Formula	Case	Theory	Remark	Binding energy of the reactant on the surface before reaction (negative if bound) [eV]	Reaction energy relative to the separated reactants [eV]
hydroxylated (101) surface of α-cristobalite SiO2 with 4.9 single silanol groups nm⁻²	etch step (*CH2)2(*O)SiF + HF(g) → (*CH2)(*O)SiF2 + *CH3 (HF breaking the Si-C back bond; CH2 in place of two of the site's O neighbours), surface unit cell of 1.63 nm²	RPBE//r2SCAN+rVV10	not checked against measurements	-0.36	-0.28